Computed values

Calculations on Zr2FeCu (P4/mmm) with DFT-r2SCAN yield a magnetisation of 0.048 T and a spin polarisation at Fermi level of -21 %.
With DFT-r2SCAN, we obtain for Mn2NiAl (I-4m2) a magnetisation of 0.20 T and a spin polarisation at Fermi level of 15 %.
With DFT-r2SCAN, we obtain for VCo3 (P63/mmc) a magnetisation of 0.51 T and a spin polarisation at Fermi level of -91 %.
Calculations on KMo2O2Cl7 (C2/c) with r2SCAN+U+rVV10 yield a magnetisation of 0.078 T.